Computed values

Crystal & Space group & Functional & Remark & ΔE$_{mix}$ vs. Fm$\bar{3}$m Au and Fm$\bar{3}$m Pd [meV/atom] \\
\hline
Au$_3$Pd$_5$ & #139 & r²SCAN & doubtful: it includes the strain energy of another functional's geometry & -93.71 \\